First-principles data

[r2SCAN] InPS2 in P-6m2 (remark: doubtful: it includes the strain energy of another functional's geometry): E_f = 0.20 eV atom⁻¹
[revTPSS] MnCo4Ni3 in P-4m2, no. 115 (remark: doubtful: it includes the strain energy of another functional's geometry): E_f = 0.01 eV atom⁻¹
[PBE+D3(BJ)] AuInCl4 in R-3m, no. 166: E_f = -0.64 eV atom⁻¹
[PW91] thortveitite-type cadmium diarsenate (remark: doubtful: it includes the strain energy of another functional's geometry): E_f = -1.29 eV atom⁻¹
[PET-OMAD-S (machine-learned potential)] CsCl-type LaMg: E_f = -0.14 eV atom⁻¹ [expt.: formation enthalpy = -24.3 kJ/mol (298 K)]
[PBEsol] LaMn2Co3 in P6/mmm, no. 191: E_f = 0.05 eV atom⁻¹
[MACE-MPA-0 (machine-learned potential)] MgZnSiO4 in I2_12_12_1, no. 24: E_f = -2.55 eV atom⁻¹
[SevenNet-l3i5 (machine-learned potential)] stannite Cu2HgGeS4 in I-42m, no. 121: E_f = -0.29 eV atom⁻¹
[PBE] Cu2Sb-type manganese aluminum germanide in P4/nmm, no. 129: E_f = -0.22 eV atom⁻¹
[PBE] MgZnMo2O8 in P2, no. 3: E_f = -2.06 eV atom⁻¹
[LDA] Al2Co in P4/mmm: E_f = -0.48 eV atom⁻¹
[rVV10+SOC] ThGa in Pm-3m, no. 221: E_f = -0.36 eV atom⁻¹
[rev-vdW-DF2] TiMoS4 in P-6m2, no. 187: E_f = -1.17 eV atom⁻¹
[PBE] CoAgSi2 in Pmn2_1, no. 31: E_f = 0.04 eV atom⁻¹
[PBE+U] LaSm3Fe4O12 in Pm, no. 6: E_f = -2.85 eV atom⁻¹
[r2SCAN] HoNiSb in F-43m: E_f = -0.88 eV atom⁻¹
[PBE] TiMo3N4 in C2/m, no. 12 (remark: doubtful: it includes the strain energy of another functional's geometry): E_f = -0.71 eV atom⁻¹
[WC] VMoN2 in P4/mmm (remark: doubtful: it includes the strain energy of another functional's geometry): E_f = -0.64 eV atom⁻¹
[PBEsol] Cs2Sn2Cl3Br3 in P-4m2, no. 115 (remark: doubtful: it includes the strain energy of another functional's geometry): E_f = -1.40 eV atom⁻¹
[LAK] Ge5Sn in P3m1, no. 156: E_f = 0.05 eV atom⁻¹
[PET-MAD-S 1.6 (machine-learned potential)] YAlInN3 in P3m1, no. 156: E_f = -0.98 eV atom⁻¹
[SevenNet-0 (machine-learned potential)] stannite Cu2HgSnSe4 in I-42m, no. 121: E_f = -0.29 eV atom⁻¹
[LAK] ε-iron monosilicide in P2_13, no. 198 (remark: doubtful: it includes the strain energy of another functional's geometry): E_f = 0.04 eV atom⁻¹ [expt.: formation enthalpy = -76.9 kJ/mol, or -0.399 eV/atom (298 K)]
[PBEsol] PbHgS2 in P3m1, no. 156: E_f = -0.30 eV atom⁻¹
[PBE] Ag2Au2TeSe in Amm2, no. 38: E_f = 0.00 eV atom⁻¹
[MACE-MPA-0 (machine-learned potential)] ZrTa7Si8 in Pmmm, no. 47: E_f = -0.27 eV atom⁻¹
[PET-OMat-S (machine-learned potential)] CrS2 (chromium disulfide) in Fd-3m, no. 227: E_f = -0.53 eV atom⁻¹
[PET-OMat-S (machine-learned potential)] L12 LaTl3: E_f = -0.38 eV atom⁻¹ [expt.: formation enthalpy = -43.27 kcal/mol, or -0.4691 eV/atom (AuCu3 type, 298 K, DTA)]
[PBEsol] MgZn2Te3 in P3m1, no. 156 (remark: doubtful: it includes the strain energy of another functional's geometry): E_f = -0.51 eV atom⁻¹
[r2SCAN+D3(BJ)] CdGa2Pb2 in Cmmm: E_f = 0.20 eV atom⁻¹
[PBE] InGaTe2 in I4/mcm, no. 140 (remark: doubtful: it includes the strain energy of another functional's geometry): E_f = -0.37 eV atom⁻¹
[PBE] ZrHfO4 in P-4m2, no. 115 (remark: doubtful: it includes the strain energy of another functional's geometry): E_f = -3.40 eV atom⁻¹